{"compound": "Al4Mo2O9", "space_group": "#165", "method": "r2SCAN", "density [g/cm³]": 5.26, "energy above competing phases [meV/atom]": 37, "cohesive energy [eV/atom]": 6.21}
{"compound": "HfTaOs2", "space_group": "Fm-3m", "method": "r2SCAN+rVV10", "density [g/cm³]": 18.86, "energy above competing phases [meV/atom]": 74, "cohesive energy [eV/atom]": 8.56, "states at Fermi level [per eV per atom]": 0.73}
{"compound": "C6MgNb12PbSi4", "space_group": "#174", "method": "r2SCAN", "density [g/cm³]": 7.26, "energy above competing phases [meV/atom]": 142, "cohesive energy [eV/atom]": 6.60, "states at Fermi level [per eV per atom]": 0.39}
{"compound": "In3N4Ta9", "space_group": "#162", "method": "r2SCAN", "density [g/cm³]": 13.74, "cohesive energy [eV/atom]": 6.80, "states at Fermi level [per eV per atom]": 0.466}
{"compound": "In2Mg3O6", "space_group": "#12", "method": "r2SCAN", "density [g/cm³]": 5.32, "energy above competing phases [meV/atom]": 90, "cohesive energy [eV/atom]": 4.82}
{"compound": "Al17Ca43Sc6", "space_group": "#1", "method": "r2SCAN", "density [g/cm³]": 1.98, "energy above competing phases [meV/atom]": 62, "cohesive energy [eV/atom]": 2.79, "states at Fermi level [per eV per atom]": 0.38}
{"compound": "Mg11SiY2", "space_group": "#129", "method": "r2SCAN", "density [g/cm³]": 2.42, "energy above competing phases [meV/atom]": 73, "cohesive energy [eV/atom]": 2.37, "states at Fermi level [per eV per atom]": 0.48}
{"compound": "ordered FeGa2.5Al0.5", "space_group": "#12", "method": "r2SCAN+rVV10", "density [g/cm³]": 6.60, "energy above competing phases [meV/atom]": 2, "cohesive energy [eV/atom]": 3.72}
{"compound": "Ca2Ni2O5", "space_group": "#55", "method": "r2SCAN", "density [g/cm³]": 4.66, "energy above competing phases [meV/atom]": 78, "cohesive energy [eV/atom]": 5.06, "states at Fermi level [per eV per atom]": 0.13}
{"compound": "Co2Cr4IrPt", "space_group": "#59", "method": "LDA", "density [g/cm³]": 12.95, "energy above competing phases [meV/atom]": 30, "states at Fermi level [per eV per atom]": 0.86}
{"compound": "Ba9Sb2Te6", "space_group": "#162", "method": "r2SCAN+rVV10", "density [g/cm³]": 4.72, "energy above competing phases [meV/atom]": 87, "cohesive energy [eV/atom]": 4.20}
{"compound": "GaMgNi2", "space_group": "#225", "method": "r2SCAN", "density [g/cm³]": 7.01, "energy above competing phases [meV/atom]": 41, "cohesive energy [eV/atom]": 3.77, "states at Fermi level [per eV per atom]": 0.56}
{"compound": "O6Pb2SbY", "space_group": "#15", "method": "r2SCAN", "density [g/cm³]": 8.27, "energy above competing phases [meV/atom]": 10, "cohesive energy [eV/atom]": 4.98}
{"compound": "BaPt4Sm", "space_group": "#216", "method": "r2SCAN", "density [g/cm³]": 14.72, "energy above competing phases [meV/atom]": 89, "states at Fermi level [per eV per atom]": 0.73}
{"compound": "B4Li", "space_group": "#65", "method": "r2SCAN", "density [g/cm³]": 1.79, "energy above competing phases [meV/atom]": 68, "cohesive energy [eV/atom]": 5.43, "states at Fermi level [per eV per atom]": 0.01}
{"compound": "Hf3Rh4Te4", "space_group": "#215", "method": "r2SCAN", "density [g/cm³]": 9.86, "energy above competing phases [meV/atom]": -15, "cohesive energy [eV/atom]": 5.43}
{"compound": "Ti2CuAuSi2", "space_group": "Pmc21", "method": "r2SCAN", "density [g/cm³]": 7.79, "energy above competing phases [meV/atom]": 22, "cohesive energy [eV/atom]": 4.86, "states at Fermi level [per eV per atom]": 0.65}
{"compound": "orthorhombic calcium hafnium oxide", "space_group": "#62", "method": "r2SCAN", "density [g/cm³]": 6.98, "energy above competing phases [meV/atom]": -38, "cohesive energy [eV/atom]": 7.05}
{"compound": "TiRu4AlSi2", "space_group": "P4/mmm", "method": "r2SCAN", "density [g/cm³]": 8.59, "energy above competing phases [meV/atom]": 2, "cohesive energy [eV/atom]": 6.21, "states at Fermi level [per eV per atom]": 0.26}
{"compound": "Ca23YW7AtO48", "space_group": "P-1", "method": "r2SCANh", "density [g/cm³]": 5.25, "energy above competing phases [meV/atom]": 17}
{"compound": "As6Ca6Cu5Ir", "space_group": "#189", "method": "HSE06", "density [g/cm³]": 5.42, "energy above competing phases [meV/atom]": 51}
{"compound": "aluminium antimonide", "space_group": "#55", "method": "r2SCAN+rVV10", "density [g/cm³]": 4.15, "energy above competing phases [meV/atom]": 48, "cohesive energy [eV/atom]": 3.45, "experiment": "AlSb (F-43m): cohesive energy = 3.6 eV per atom (enthalpy of atomisation); AlSb (sphalerite, F-43m): density = 4.218 g/cm³"}
{"compound": "B37N35", "space_group": "Pm", "method": "r2SCAN", "density [g/cm³]": 2.19, "energy above competing phases [meV/atom]": 62, "cohesive energy [eV/atom]": 6.79}
{"compound": "Rh2SbTe3", "space_group": "#7", "method": "r2SCAN", "density [g/cm³]": 8.69, "energy above competing phases [meV/atom]": 23, "cohesive energy [eV/atom]": 3.86, "states at Fermi level [per eV per atom]": 0.55}
{"compound": "ordered Ti3In0.5Ga0.5", "space_group": "#65", "method": "r2SCAN", "density [g/cm³]": 5.66, "energy above competing phases [meV/atom]": 23, "cohesive energy [eV/atom]": 4.42, "states at Fermi level [per eV per atom]": 0.62}
{"compound": "CaIn2Ir", "space_group": "#62", "method": "r2SCAN", "density [g/cm³]": 8.55, "energy above competing phases [meV/atom]": -43, "cohesive energy [eV/atom]": 4.06, "states at Fermi level [per eV per atom]": 0.28}
{"compound": "Ir5Nb3", "space_group": "#139", "method": "BEEF-vdW", "density [g/cm³]": 16.45, "energy above competing phases [meV/atom]": 20, "states at Fermi level [per eV per atom]": 0.50}
{"compound": "La3Pd12S16Th", "space_group": "#202", "method": "r2SCAN", "density [g/cm³]": 6.55, "energy above competing phases [meV/atom]": -9, "cohesive energy [eV/atom]": 4.70, "states at Fermi level [per eV per atom]": 0.34}
{"compound": "NiSnTb", "space_group": "#62", "method": "r2SCAN", "density [g/cm³]": 9.18, "energy above competing phases [meV/atom]": -40, "states at Fermi level [per eV per atom]": 0.56}
{"compound": "In10MgS6Se10", "space_group": "#10", "method": "r2SCAN+rVV10", "density [g/cm³]": 5.31, "energy above competing phases [meV/atom]": 26, "cohesive energy [eV/atom]": 3.48}
{"compound": "CsCuHfSSe2", "space_group": "#63", "method": "r2SCAN", "density [g/cm³]": 6.13, "energy above competing phases [meV/atom]": -3, "cohesive energy [eV/atom]": 4.53}
{"compound": "BiNb2O6", "space_group": "Pnma", "method": "r2SCAN", "density [g/cm³]": 6.95, "energy above competing phases [meV/atom]": 92, "cohesive energy [eV/atom]": 6.01, "states at Fermi level [per eV per atom]": 0.15}